DFT results

Compound	Symmetry	System	Method	Calculated band-gap energy [eV]
Fe1 Ni2 Rh8 Ru1	Cm	-	r²SCAN	0.00
CsPbTlBr6	P312	-	r²SCAN+rVV10	1.73
(100)-oriented As1 F1 Sr1 Zn1 surface	P4/nmm	8.1 Å thick layer	HSE06	1.64
ScBiTe3	R3m	sheet, 2 layers	SOGGA	0.37